{"compound": "Pd₃NiSi₄", "space_group": "R3, No. 146", "method": "LDA", "electronic DOS in a window of about ±0.2 eV centered on the Fermi energy [states/eV per atom]": 0.348}
{"compound": "KNa₄CuSb₂", "space_group": "R-3m, No. 166", "method": "PBEsol", "formation energy per atom [eV per atom]": -0.34}
{"compound": "PbPTe3", "space_group": "P21/c", "method": "mBJ", "m_e* [m0]": 0.40}
{"compound": "WSeTe", "space_group": "P63mc", "system": "-2.25% biaxial strain in the (0001) plane, other dimensions held", "method": "PBE+D3(BJ)", "remark": "without LO-TO splitting", "highest Γ-point phonon frequency [1/cm]": 286}
{"compound": "InGaP2", "space_group": "P3m1", "system": "-1.2% biaxial strain in the (0001) plane", "method": "PET-MAD-S 1.6 (machine-learned potential)", "strain energy E_s [meV/atom]": 3.352, "mean biaxial stress (tension positive) [GPa]": -1.986}
{"compound": "BaAl2", "space_group": "Fd-3m", "method": "PBEsol", "electronic DOS in a window of about ±0.2 eV centered on the Fermi energy [states/eV per atom]": 0.526}
{"compound": "Ru₂CoPtSi₈", "space_group": "P2/m, No. 10", "method": "LDA", "calculated electronic band gap [eV]": 0.00}
{"compound": "AuBiNF", "space_group": "P3m1, No. 156", "method": "optB88-vdW", "m_e* [m0]": 0.44}
{"compound": "InGe₂N", "space_group": "P6₃/mmc, No. 194", "method": "MACE-MPA-0 (machine-learned potential)", "remark": "without LO-TO splitting", "highest Γ-point phonon frequency [1/cm]": 181}
{"compound": "La2NiSiS6", "space_group": "P4/mmm", "method": "MACE-MPA-0 (machine-learned potential)", "lowest q = 0 optical phonon frequency ν_opt (minus sign if imaginary) [1/cm]": -119.8}
{"compound": "Ti₂MnNb₆O₂₁", "space_group": "Cm, No. 8", "method": "PBE+U", "largest atomic spin magnetic moment [Bohr magnetons]": 3.080}
{"compound": "Cs3CuMnO4", "space_group": "Cmcm", "method": "r²SCAN", "largest atomic spin magnetic moment [Bohr magnetons]": 3.620}